Calculated properties

[SevenNet-0 (machine-learned potential)] Y2La2Ge2O [No. 139] (remark: without LO-TO splitting): highest optical phonon frequency at Γ = 209 cm^-1
[SevenNet-0 (machine-learned potential)] Nb3Ta3Ti2 [No. 71] (remark: without LO-TO splitting): highest optical phonon frequency at Γ = 172 cm^-1